| crystal | system | method | remark | change in ideal work of separation per segregant atom, Rice-Wang thermodynamic model, segregant at its most favourable site on either fracture surface (negative if embrittling) [eV] |
|---|---|---|---|---|
| N at the Σ3 (111)[1-10] symmetric tilt grain boundary in bcc Mo | one solute atom per 0.69 nm² | DFT-PBEsol | only its sign in r2SCAN was checked against measurements | 0.25 |